Simulation summary

Sr2InF7 (P21/c) was studied in r2SCAN, where its dE_g/dP equals 33.5 meV/GPa, its calculated ∂Eg/∂(ln V) equals -2.43 eV, its calculated dE_g^dir/d ln V equals -2.41 eV and its bulk modulus B equals 72.6 GPa.

monoclinic Na2CaP2S6·8H2O (C2/c) was studied in r²SCAN+rVV10, where its dE_g/dP equals 71.4 meV/GPa, its calculated ∂Eg/∂(ln V) equals -2.05 eV, its calculated dE_g^dir/d ln V equals -2.05 eV and its bulk modulus B equals 28.7 GPa.

BaInMoF6 (P-3) was studied in r²SCAN+U, where its dE_g/dP equals -179 meV/GPa, its calculated ∂Eg/∂(ln V) equals 3.47 eV, its calculated dE_g^dir/d ln V equals 5.88 eV, its d(log moment)/d(log volume) equals 0.00 and its bulk modulus B equals 19.4 GPa.

monoclinic K3TiCl6 (P21/c) was studied in r²SCAN+U+rVV10, where its dE_g/dP equals 21.1 meV/GPa, its calculated ∂Eg/∂(ln V) equals -0.47 eV, its calculated dE_g^dir/d ln V equals -0.54 eV, its d(log moment)/d(log volume) equals 0.11 and its bulk modulus B equals 22.3 GPa.

Within r2SCAN, tetragonal Ba4CaF10 (I4/m) is found to have a dE_g/dP of 60.4 meV/GPa, a calculated ∂Eg/∂(ln V) of -3.92 eV, a calculated dE_g^dir/d ln V of -4.26 eV and a bulk modulus B of 64.9 GPa.

Within r²SCAN+U, monoclinic Mg2CrO4 (C2/c) is found to have a dE_g/dP of -0.4 meV/GPa, a calculated ∂Eg/∂(ln V) of 0.06 eV, a calculated dE_g^dir/d ln V of 0.22 eV, a d(log moment)/d(log volume) of 0.33 and a bulk modulus B of 164 GPa.

Within r2SCAN, tetragonal HfF4 (P42/m) is found to have a dE_g/dP of 16.4 meV/GPa, a calculated ∂Eg/∂(ln V) of -1.87 eV, a calculated dE_g^dir/d ln V of -1.89 eV and a bulk modulus B of 114 GPa.

hexagonal KCuSe (P63/mmc) was studied in r2SCAN, where its dE_g/dP equals 85.4 meV/GPa, its calculated ∂Eg/∂(ln V) equals -3.09 eV, its calculated dE_g^dir/d ln V equals -3.09 eV and its bulk modulus B equals 36.2 GPa.

Within r²SCAN+U, triclinic Fe7Ti5O18 (P1) is found to have a dE_g/dP of -11.9 meV/GPa, a calculated ∂Eg/∂(ln V) of 2.23 eV, a calculated dE_g^dir/d ln V of 2.28 eV, a d(log moment)/d(log volume) of 0.05 and a bulk modulus B of 187 GPa.

LaMoBO6 (P21) was studied in r2SCAN, where its dE_g/dP equals -24.6 meV/GPa, its calculated ∂Eg/∂(ln V) equals 2.45 eV, its calculated dE_g^dir/d ln V equals 2.26 eV and its bulk modulus B equals 99.4 GPa.

Within r²SCAN+rVV10, monoclinic C12H12CdO6 (C2/c) is found to have a dE_g/dP of -82.1 meV/GPa, a calculated ∂Eg/∂(ln V) of 1.29 eV, a calculated dE_g^dir/d ln V of 1.36 eV and a bulk modulus B of 15.7 GPa.

Within r2SCAN, cubic SnF3 (Fm-3m) is found to have a dE_g/dP of -117 meV/GPa, a calculated ∂Eg/∂(ln V) of 6.42 eV, a calculated dE_g^dir/d ln V of 6.59 eV and a bulk modulus B of 54.7 GPa.

Within r2SCAN, cubic TiCoIrSn (F-43m) is found to have a dE_g/dP of 2.5 meV/GPa, a calculated ∂Eg/∂(ln V) of -0.48 eV, a calculated dE_g^dir/d ln V of -0.25 eV, a d(log moment)/d(log volume) of 0.15 and a bulk modulus B of 196 GPa.

Within r²SCAN+U+rVV10, rhombohedral Mn3FeO8 (R-3m) is found to have a dE_g/dP of -5.3 meV/GPa, a calculated ∂Eg/∂(ln V) of 0.25 eV, a calculated dE_g^dir/d ln V of 1.73 eV, a d(log moment)/d(log volume) of 0.13 and a bulk modulus B of 46.1 GPa.

Within r²SCAN+U, triclinic NiP4O11 (P-1) is found to have a dE_g/dP of 21.6 meV/GPa, a calculated ∂Eg/∂(ln V) of -0.86 eV, a calculated dE_g^dir/d ln V of -1.64 eV, a d(log moment)/d(log volume) of -0.03 and a bulk modulus B of 39.7 GPa.

Within r²SCAN+U, CoAuF5 (C2/c) is found to have a dE_g/dP of -3.4 meV/GPa, a calculated ∂Eg/∂(ln V) of 0.11 eV, a calculated dE_g^dir/d ln V of -0.13 eV, a d(log moment)/d(log volume) of -0.02 and a bulk modulus B of 32.5 GPa.

Ca6AsP2N (P21/c) was studied in r2SCAN, where its dE_g/dP equals 27.2 meV/GPa, its calculated ∂Eg/∂(ln V) equals -1.41 eV, its calculated dE_g^dir/d ln V equals -1.41 eV and its bulk modulus B equals 51.7 GPa.

Within r2SCAN, GdLu7O12 (I212121) is found to have a dE_g/dP of 12.0 meV/GPa, a calculated ∂Eg/∂(ln V) of -1.93 eV, a calculated dE_g^dir/d ln V of -2.16 eV, a d(log moment)/d(log volume) of 0.02 and a bulk modulus B of 160 GPa.

CoMn2SiO4 (Cm) was studied in r²SCAN+U, where its dE_g/dP equals 21.0 meV/GPa, its calculated ∂Eg/∂(ln V) equals -2.13 eV, its calculated dE_g^dir/d ln V equals -1.88 eV, its d(log moment)/d(log volume) equals 0.08 and its bulk modulus B equals 102 GPa.

cubic SnTe3O8 (Ia-3) was studied in r2SCAN, where its dE_g/dP equals 94.3 meV/GPa, its calculated ∂Eg/∂(ln V) equals -3.37 eV, its calculated dE_g^dir/d ln V equals -3.36 eV and its bulk modulus B equals 35.7 GPa.

Within r²SCAN+rVV10, monoclinic Sb3AsTe6 (P21/m) is found to have a dE_g/dP of 33.1 meV/GPa, a calculated ∂Eg/∂(ln V) of -0.74 eV, a calculated dE_g^dir/d ln V of 0.38 eV and a bulk modulus B of 22.4 GPa.

hexagonal Ba3Sr3Bi2N2 (P63/mmc) was studied in r²SCAN+rVV10, where its dE_g/dP equals -43.5 meV/GPa, its calculated ∂Eg/∂(ln V) equals 1.70 eV, its calculated dE_g^dir/d ln V equals 1.70 eV and its bulk modulus B equals 39.2 GPa.

Within r2SCAN, orthorhombic SrAu2P4 (Fddd) is found to have a dE_g/dP of -1.3 meV/GPa, a calculated ∂Eg/∂(ln V) of 0.05 eV, a calculated dE_g^dir/d ln V of 0.27 eV and a bulk modulus B of 40.4 GPa.

Within r²SCAN+rVV10, cubic Tl3NbS4 (I-43m) is found to have a dE_g/dP of -119 meV/GPa, a calculated ∂Eg/∂(ln V) of 3.31 eV, a calculated dE_g^dir/d ln V of 3.31 eV and a bulk modulus B of 27.8 GPa.